[SG4] LaBa2SbO6 in C2/m (remark: doubtful): mean electron effective mass = 0.61 m_e
[AM05] inverse Heusler GaCoFe2: density of states within about 0.2 eV of the Fermi level = 0.780 states/eV per atom, mean Fermi velocity = 2.479 10⁵ m/s, spin polarisation near the Fermi level = -40.43 %, largest spin moment on one atom = 2.523 μB
[HSE06] MoTi2C in C2/m (remark: without LO-TO splitting): highest zone-center phonon frequency = 657 cm-1
[HSE06] ordered Sn0.5Ge0.5N in I-42d (remark: doubtful): calculated band gap = 0.4 eV